Simulation summary

Compound & Space group & measured & Theory & Remark & Result \\
\hline
Ca4P2Te & I-42d & - & HSE06 & - & electronic permittivity 7.34; refractive index 2.71; birefringence 0.016; reflectance below the gap 0.212; electronic polarisability 28.9 Å³ per formula unit \\
K3LiSi4 & Pnma & - & r2SCAN & - & electronic permittivity 5.74; ionic permittivity 5.56; refractive index 2.39; birefringence 0.205; reflectance below the gap 0.169; electronic polarisability 33.3 Å³ per formula unit \\
O10SnTi4 & P-1 & - & r2SCAN & has imaginary modes & electronic permittivity 6.11; refractive index 2.47; birefringence 0.235; reflectance below the gap 0.180; electronic polarisability 24.3 Å³ per formula unit; highest polar longitudinal frequency 809 cm-1 \\
AgS3SrY & P2_1/m & - & r2SCAN & - & electronic permittivity 5.58; ionic permittivity 8.56; refractive index 2.36; birefringence 0.154; reflectance below the gap 0.164; electronic polarisability 20.6 Å³ per formula unit \\
Al2O4Sr & C2 & Al2O4Sr (P21): refractive index 1.649 (at 589 nm, least principal value) & HSE06 & - & electronic permittivity 2.68; refractive index 1.64; birefringence 0.022; reflectance below the gap 0.058; electronic polarisability 8.26 Å³ per formula unit \\
Sr2Al2GeO7 & P21 & - & r2SCAN & - & electronic permittivity 2.89; ionic permittivity 5.09; refractive index 1.70; birefringence 0.003; reflectance below the gap 0.067; electronic polarisability 15.5 Å³ per formula unit \\
FO4PSn & Pnma & - & HSE06 & - & electronic permittivity 2.64; refractive index 1.62; birefringence 0.081; reflectance below the gap 0.057; electronic polarisability 7.56 Å³ per formula unit \\
FeLaO6SnZn & Pc & - & HSE06 & - & electronic permittivity 4.48; refractive index 2.12; birefringence 0.046; reflectance below the gap 0.129; electronic polarisability 15.8 Å³ per formula unit \\
O7P2V & Fdd2 & - & HSE06 & - & electronic permittivity 2.69; refractive index 1.64; birefringence 0.018; reflectance below the gap 0.059; electronic polarisability 11.0 Å³ per formula unit \\
AsGa3Se2Te & Cm & - & r2SCAN and r2SCAN+rVV10 & - & electronic permittivity 8.96; ionic permittivity 3.21; refractive index 2.99; birefringence 0.105; reflectance below the gap 0.249; electronic polarisability 30.9 Å³ per formula unit \\
BaCdO2 & Pnma & - & r2SCAN & - & electronic permittivity 4.65; ionic permittivity 12.8; refractive index 2.16; birefringence 0.023; reflectance below the gap 0.134; electronic polarisability 8.87 Å³ per formula unit \\
Ag2F8Zn3 & C2/m & - & r2SCAN & - & electronic permittivity 2.58; ionic permittivity 4.94; refractive index 1.61; birefringence 0.039; reflectance below the gap 0.054; electronic polarisability 14.8 Å³ per formula unit \\